At the r²SCAN on HSE06 geometries level, the N_{O}–Ti_{Mg} center in rocksalt MgO (charge -1, spin 1, about C2 symmetry, nucleus: O with 5 Mg at 2.02 to 2.14 Å and 1 Ti at 2.20 Å, 2.2 Å from the atom with the most spin, mean of 2 alike) shows a quadrupole coupling eQVzz/h of ¹⁷O of 0.18 MHz and a net spin on the atom (in its Voronoi cell) of 0.051 electrons.

At the LAK ΔSCF on r²SCAN geometries level, an O atom (neighbours Ga at 1.86 Å (which has 4 O), Zn at 2.07 Å (5 O), Zn at 2.09 Å (4 O), In at 2.25 Å (5 O)) in amorphous In-Ga-Zn-O (In:Ga:Zn = 1:1:4) (quenched structure 5, no defects) (remark: not checked against measurements; a learned potential made the glass) shows a core-level O 1s binding-energy shift (relative to its element's mean in the defect-free film) of -0.11 eV.